formula & space group & system & experiment & functional & remark & electron effective mass [m_e] \\
\hline
HfSnGeSi$_{3}$N$_{8}$ & Pm, No. 6 & - & - & DFT (PBEsol) & - & 0.37 \\
anatase HfO$_{2}$ & - & -1% biaxial strain parallel to (001) & - & DFT (PBEsol) & - & 0.60 \\
ordered In$_{0.5}$GaAl$_{0.5}$O$_{3}$ & R3, No. 146 & - & - & DFT (PBE) & - & 0.23 \\
GeSiN$_{2}$O & Cm, No. 8 & [100] axis strained uniaxially by +1.5% & - & DFT (PBEsol) & - & 0.45 \\
Sr2MgWO6 & I4/m & - & - & DFT (PBEsol) & - & 1.14 \\
rock-salt CaS & Fm$\bar{3}$m, No. 225 & - & - & DFT (PBEsol) & - & 0.41 \\
LaLuAl$_{2}$O$_{6}$ & P4/mmm, No. 123 & under 5 GPa & - & DFT (PBEsol) & - & 0.48 \\
ordered Hf$_{0.25}$Ti$_{0.75}$O$_{2}$ & C222, No. 21 & -1% biaxial strain parallel to (001) & - & DFT (PBEsol) & - & 0.64 \\
ZnTe & P6$_{3}$mc, No. 186 & - & ZnTe (F-43m): electron mass = 0.12 m_e (average weighted mass) & PBE+D3(BJ) & - & 0.09 \\
3R-WS2 & R3m & -2.25% biaxial strain in the (0001) plane, other dimensions held & - & GFN1-xTB (tight binding) & - & 0.66 \\
Hf$_{3}$SiO$_{8}$ & C2/m, No. 12 & +1% biaxial strain parallel to (010) & - & DFT (PBE) & - & 0.67 \\
PbCaHf$_{2}$O$_{6}$ & I$\bar{4}$2m, No. 121 & - & - & DFT (PBE) & doubtful & 0.45 \\